Computed values

When an O atom (bonded to 3 In and 1 Zn; 3.35 Å from the defect) at an O vacancy (charge 0; the missing O was bonded to 4 In; nearest metals In at 1.8 Å, In at 1.9 Å, In at 2.3 Å, In at 2.8 Å and Zn at 3.8 Å) in amorphous indium gallium zinc oxide with an atomic ratio of In:Ga:Zn = 3:1:1 is calculated with LAK on r2SCAN geometries (remark: such values missed their lab check; a learned potential made the glass; the structure isn't a minimum in HSE06; includes a lasting rearrangement of the glass), the ¹⁷O quadrupolar coupling constant C_Q is -1.95 MHz.